Calculated properties

Compound; Functional; γ_int [J/m²]
Hf5Si3 on Si(001), with segregated Be; r2SCAN meta-GGA; 0.90
Sn–GaN(000-1) interface; r2SCAN meta-GGA; 0.94
WC–Ge(001) interface; r2SCAN meta-GGA; 2.51
RhIn–CdTe(110) interface; r2SCAN meta-GGA; 0.76
Rh2P–Si(111) interface; r2SCAN meta-GGA; -0.26
Ir2Si–AlN(000-1) interface; r2SCAN meta-GGA; 1.79
Y3Si5–In2AsP(110) interface; r2SCAN meta-GGA; -0.17
ZrGe2–In2AsP(110) interface; r2SCAN meta-GGA; 0.57
NbSi2 on InGaP2(110); r2SCAN meta-GGA; 1.29
ScB12–AlN(10-10) interface; r2SCAN meta-GGA; 2.44
NiAs2–H-terminated diamond(110) interface; r2SCAN meta-GGA; 0.07
Ta2B–AlN(000-1) interface; r2SCAN meta-GGA; 3.10